PET-OMat-S+D3(BJ) (machine-learned potential) run on hexagonal Y2O3 (#164), uniaxial [11-20] strain of -3%, laterally clamped finished: energy relative to the unstrained structure = 9.831 meV per atom, tension-positive uniaxial stress = -7.952 GPa
SOGGA run on Ba3In2As2P2 (#8), (001)-plane biaxial strain: +1.5% (remark: doubtful: it relaxed to a cell whose proportions differ from the given one's by over 8%) finished: energy relative to the unstrained structure = 2.518 meV per atom, direction-averaged in-plane stress σip (positive for tension) = 1.019 GPa
r2SCAN run on Pb2LaTaO6 (#148) finished: incompressibility = 104 GPa
AM05 run on Nb3Fe (#123) finished: magnetic moment = 0.12 μB/atom
MACE-MPA-0 (machine-learned potential) run on Ga2Al2NSb3 (#5) finished: Voigt–Reuss–Hill shear modulus = 26.24 GPa, VRH-averaged elastic modulus E = 69.46 GPa, Poisson's ratio (Hill) = 0.323, longitudinal sound velocity vl (polycrystalline) = 4.471 km s⁻¹, transverse elastic wave velocity in the polycrystal = 2.285 km s⁻¹, Debye temperature (elastic) = 265.5 K
r2SCAN run on D022 TaAl3 finished: E_form = -0.37 eV atom⁻¹; vs experimental value: formation enthalpy -26.1 kcal/mol (298 K)
PBEsol run on BaHg2P2 (#164) (remark: without LO-TO splitting) finished: highest phonon wavenumber at q = 0 (without LO–TO splitting) = 225 cm⁻¹
r2SCAN run on Nb2C (#164) finished: unit cell dimension a = 3.133 Å, unit-cell edge length c = 4.983 Å, mass density = 7.753 g/cc, average nearest-neighbor distance ⟨dNN⟩ = 2.197 Å; vs experimental value: a = 3.128, c = 4.974 Å (Mo2C type, pseudohexagonal), density 7.85 g/cm³ (Mo2C type, x-ray)
PBEsol run on Mn2SeTe (P3m1), on the lattice of Cd2SeTe finished: elastic constant C44 = 12.73 GPa, highest spin moment of any atom = 4.549 μ_B, Poisson's ratio (Hill) = 0.287, longitudinal sound velocity vl (polycrystalline) = 3.322 km s⁻¹, transverse elastic wave velocity in the polycrystal = 1.816 km s⁻¹, Debye temperature (elastic) = 191.7 K
HSE06 run on Ge10SiC (#8) finished: V/N = 20.6 Å³ per atom
DD-RSH-CAM run on Rb2MgBr2Cl2 (#139), keeping the Cs2MgBr2Cl2 lattice finished: calculated bandgap energy = 7.37 eV
PET-OMAD-S (machine-learned potential) run on Ag3CuSe2 (R32), -1.5% biaxial strain in the (11-20) plane finished: V/N = 20.0 Å³ per atom